First-principles data

When an O atom (neighbours Ga at 1.81 Å (which has 4 O), Ga at 1.83 Å (4 O), Zn at 2.04 Å (5 O)) in amorphous Ga-Zn mixed oxide with a molar Ga-to-Zn ratio of 2:1 (defect-free, quenched sample 7, 1 eV broadening, energy scale calibrated to ZnO's measured peak) is calculated with r²SCAN with a full core hole (remark: such values missed their lab check; a learned potential made the glass), the onset of the O K-edge absorption (where the cross-section reaches 0.25 Mb) is 532.43 eV, the centroid of the O K-edge absorption (over 528 to 548 eV) is 538.56 eV, the peak energy of the O K-edge absorption (1st of 3 peaks) is 534.6 eV, the peak energy of the O K-edge absorption (2nd of 3 peaks) is 536.4 eV and the peak energy of the O K-edge absorption (3rd of 3 peaks) is 544.6 eV.

When one Kr atom in hydrogenated amorphous Si network (H12Si108) in which 10% of the atoms are H (at one cell's bottleneck, in a ring of 8 Si atoms, centred 2.17 Å from the nearest atom of the undisturbed glass, closest contact Kr to Si 2.82 Å, at the transition state) is calculated with r²SCAN+rVV10 (remark: a learned potential made the glass; bonds of the glass change; a lower path may be missing), the Bader charge of Kr is -0.09 e, the largest displacement of an atom of the glass is 1.96 Å, the strain energy of the glass is 2.71 eV and the strain energy that stays once the gas is removed is 1.78 eV.

When interstitial H near the interface of HfO2 on GaN(0001) (0.1 Å into the GaN from interface 2, the N face, (000-1), of GaN against HfO2, bonded to 1 N at charge +1, bonded to 3 Hf at charge -1) is calculated with TASK (remark: one site in one model; includes a wider rearrangement of the stack; not converged with the cell's size; the same calculation in HSE06 missed its lab check), the transition level above valence band of GaN (+1/-1) is 2.28 eV.

We ran ωB97X-D3(BJ) on the homogeneous gas-phase protolytic reaction between Sn(NH2)Cl and NH3 producing Sn(NH2)2 and HCl and found that its Sn-Cl distance (reacting bond in the first reactant) is 2.37 Å, its Sn-Cl Mayer bond order (reacting bond in the first reactant) is 0.93, its Hirshfeld charge on the Sn in the first reactant is 0.43 e, its H-N distance (reacting bond in the second reactant) is 1.01 Å and its H-N Mayer bond order (reacting bond in the second reactant) is 1.00.

We ran HSE06 ΔSCF on an O atom (bonded to 2 Si at 1.65 Å with an angle of 127°; 2.5 Å from the defect's centre; 1.4 Å into the Si0.5Ge0.5 from the interface) at interstitial H (charge 0; spin moment 1 μB; 0.6 Å into the amorphous SiO2 from the interface) in a stack of SiO2/Si0.5Ge0.5(001) strained to Si (remark: atoms' shifts narrowly missed their lab check; one small model of the interface; the alloy is an ordered stand-in; the mean of any spin-split line; includes a wider rearrangement of the stack; includes this model's interface dipole) and found that its core-level O 1s binding-energy shift (relative to the mean line inside the amorphous SiO2 without the defect) is -1.34 eV.

When AlEt3 adsorbed on Si(100)-(2×1), with one F on each dimer atom (coverage 0.85 per nm², intact) is calculated with r²SCAN+rVV10 (remark: at best metastable, as a reacted form is lower in r2SCAN+rVV10), the net Bader charge on the adsorbate is 0.10 e and the vacuum level shift on adsorption is -0.04 eV.

When N2H4 adsorbed on bare bixbyite-structured In2O3(111) (coverage 0.56 per nm², intact) is calculated with rev-vdW-DF2//r²SCAN+rVV10, the adsorption energy (negative if bound) is -1.36 eV.

We ran HSE06 hybrid DFT on the Hf(Si)-Hf(Si) complex in alpha-quartz SiO2 (charge -1, spin 1/2, about C1 symmetry, nucleus: Hf with 4 O at 1.93 to 1.96 Å, part of the defect, 3.04 Å from the atom with the most spin) (remark: hardly checked against measurements for such a metal; the orbital term is left out, and may be large; the isotropic part lacks core polarization) and found that its principal ¹⁷⁷Hf hyperfine value (smallest in size) is 158 MHz, its principal ¹⁷⁷Hf hyperfine value (middle in size) is 166 MHz and its principal ¹⁷⁷Hf hyperfine value (largest in size) is 209 MHz.

When a bilayer of H-WSeTe (Te-W-Se from the bottom) on H-WSeTe (Se-W-Te from the bottom) sliding from AbA BcB to AbA CaC stacking (sites lettered from the bottom, anions in capitals) is calculated with DFT-LDA (remark: not checked against measurements), the lattice constant (fixed at the lone layer's) is 3.363 Å, the change in the electrostatic potential step (vacuum above minus below) is 71.7 mV, the switchable 2D polarization (half the magnitude of the change in the vertical dipole per area) is 0.317 pC/m, the sliding barrier is 18.86 meV per unit cell, the sliding barrier per area is 1.926 meV/Å² and the peak interlayer shear stress is 508 MPa.

When an O atom (bonded to 3 Ga at 1.84 to 2.11 Å) in amorphous In-Ga mixed oxide with a molar In-to-Ga ratio of 1:2 (defect-free, quenched sample 7) is calculated with LAK on r²SCAN geometries (remark: such values missed their lab check; a learned potential made the glass), the quadrupole coupling C_Q of ¹⁷O is 4.24 MHz.

We ran r²SCAN+rVV10 on iPrOH adsorbed on GaN(0001), with NH2 on three in four of the top Ga atoms and NH3 on the rest (coverage 0.95 per nm², intact) (remark: the slab has an unscreened polarization field) and found that its deformation energy of the surface is 0.10 eV, its deformation energy of the adsorbate is 0.03 eV, its interaction energy of the deformed adsorbate and surface is -0.65 eV and its nonlocal dispersion term of the adsorption energy is -0.23 eV.

We ran harmonic transition-state theory on rev-vdW-DF2 on the reaction Ru(Me-amd)2(CO)2* → Ru(Me-amd)(CO)2* + Me-amd* on Ru(10-15) precovered with 10.6 B per nm² (1.69 nm² cell, Me-amd: N,N'-dimethylacetamidinate) (remark: this method missed its lab check on clean surfaces' barriers; the surface itself rearranges; a bond is so stretched that an adsorbate may be little more than its pieces; the search may have missed a lower arrangement of the layer; only an estimate, as no saddle converged; may be too fast, as any rise to the separated fragments isn't counted) and found that its log10 of the forward rate constant in s⁻¹ (200 °C) is 9.8, its log10 of the forward rate constant in s⁻¹ (300 °C) is 10.2 and its log10 of the forward rate constant in s⁻¹ (400 °C) is 10.5.